Calculated properties

Si–Sn oxidation by H₂O₂(aq) in SiGeSn modeled as the SiF₃-SnH₃ cluster, 1 M etchant, +3 explicit H2O, multi-step oxidation; PBE0-D3(BJ)/SMD//B3LYP-D4 (remark: this method missed its lab check); ΔG(separated reactants → reactant complex) at 25 °C 30.0 kJ/mol; first transition-state free energy with respect to infinitely separated reactants (silicon–oxygen bond formation and hydrogen transfer, 25 °C) 33.2 kJ/mol; free energy ΔG of the reaction intermediate referenced to infinitely separated reactants (adduct, 25 °C) 24.2 kJ/mol; Gibbs free energy of TS2 (Sn–O bond formation, Si–Sn and O–O bond cleavage, H transfer) relative to the separated reactants at 25 °C 68.5 kJ/mol; relative free energy of the product complex (PC) at 25 °C, with the sum of the isolated reactants set to zero -441.8 kJ/mol
N_Ru defect 4.6 Å below the Ru(101̄0) surface, N shifts off the site during geometry optimization; RPBE on rescaled rev-vdW-DF2 geometries (remark: the same calculation in rev-vdW-DF2 missed its lab check on pure metals); substitution energy of N for Ru (N referenced to gas-phase NH₃ minus 3/2 H₂, Ru to solid Ru) 4.31 eV
amorphous In-Ga-Zn oxide (In:Ga:Zn = 2:1:2), Ga atom (bonded to 5 O at 1.80 to 2.20 Å), defect-free, quenched sample 2; r2SCAN (remark: such values missed their lab check; a learned potential made the glass; the sign means little, as η is near 1); C_Q(⁷¹Ga) 27.1 MHz; η_Q 0.98
clean strained Si(001)-(2×1), ε_∥ = +3.0%, reaction Ga (adatom) + Si (top layer) → Ga (top layer) + Si (adatom) (an adatom's exchange into the top layer), surface cell area 2.51 nm²; HSE06-D3(BJ)//r2SCAN+rVV10 (remark: not checked against measurements; a bare dimer is flat rather than buckled in some state; on this stretched face a flat dimer may be lower); energy change of the reaction 0.03 eV
transition state for conversion of MoO₂Cl₂ and HI into MoO₂ClI and HCl by homogeneous vapor-phase protonolysis, on the S = 0 spin surface; ωB97X-D3(BJ); d(Mo–Cl) of the breaking bond 2.48 Å; Mayer bond order for the Mo-Cl bond being cleaved 0.66; d(H–I) of the breaking bond 1.77 Å; Mayer bond order for the H-I bond being cleaved 0.62; forming Mo–I bond length 2.86 Å; Mayer bond order of the forming Mo-I bond 0.63
oxygen vacancy near the HfSiO₄/Si(001) interface, 5.7 Å into the amorphous HfSiO4 from interface 2, the lower (001) face of Si against HfSiO4, at a site bonded to 2 Si, Fermi level at the VBM of Si, against O2 molecules; r2SCAN (remark: one site in one model; not converged with the cell's size; a lower structure may be missing; not checked against measurements); E_form(q = +2) 5.80 eV
anti-aligned bilayer SnS₂ under interlayer sliding (initial stacking AbC AcB, final stacking AbC BaC), ε_biaxial = -4%, registry given bottom first, anions in caps; r2SCAN+rVV10 (remark: not checked against measurements); fixed lattice constant (a = (1 + ε)a_monolayer at the applied strain ε) 3.509 Å; change in the electrostatic potential rise from the vacuum below to the vacuum above 4.5 mV; switchable 2D polarisation (half the magnitude of the change in vertical dipole per unit area) 0.020 pC/m; interlayer BE 16.27 meV/Å²; barrier height along the sliding path 12.84 meV per unit cell; sliding energy barrier per unit area 1.204 meV/Å²
surface-fluorinated monoclinic HfO₂(1̄11) (F coverage: 18.3 atoms/nm²), ligand transfer F* + B(CH3)3 → CH3* + BF(CH3)2, which hands CH3 to a top Hf atom (originally bonded to 5 F and 3 O), surface unit cell of 1.31 nm²; transition-state theory on rev-vdW-DF2//r2SCAN+rVV10 (remark: r2SCAN+rVV10 missed its lab check on barriers; the starting site has a lower form; the surface is metastable, as it has a lower form); log10 of the rate per vacant site in s⁻¹ for barrier crossing from the gas phase, 1 Torr and 150 °C -13.6; log10 of the rate per vacant site in s⁻¹ for barrier crossing from the gas phase, 1 Torr and 250 °C -11.1; log10 of the rate per vacant site in s⁻¹ for barrier crossing from the gas phase, 1 Torr and 350 °C -9.4; log10 k_ads→TS (s⁻¹) at 150 °C, adsorbed state as reactant -5.2; log10 k_ads→TS (s⁻¹) at 250 °C, adsorbed state as reactant -2.2; log10 k_ads→TS (s⁻¹) at 350 °C, adsorbed state as reactant -0.1